| Compound | Space group | System | Method | Binding energy of a single interstitial K atom [eV] | Intercalation voltage for one added K atom [V] | M_tot(host cell + one K atom) − M_tot(host cell) [μ_B] |
|---|---|---|---|---|---|---|
| KSi2N3 | C2/c | native potassium interstitial (K_{i}) | r²SCAN+rVV10 | -5.41 | -5.41 | 0.00 |